Calculated properties

Crystal	Symmetry	System	Theory	Result	lab value
BiAsO4	I41/a	-1% biaxial strain in the (110) plane	PBEsol	lowest optical phonon at the zone centre (negative if imaginary) 80.26 cm⁻¹; mean electronic relative permittivity 5.535; long-wavelength refractive index (mean over directions) 2.353	unstrained BiAsO4 (tetrarooseveltite, scheelite type, I41/a): refractive index 2.2 (at 589 nm, mean index)
cubic MgCa2Ba	Fm-3m	-	PET-OMat-S (machine-learned potential)	lowest optical phonon at the zone centre (negative if imaginary) 93.02 cm⁻¹	-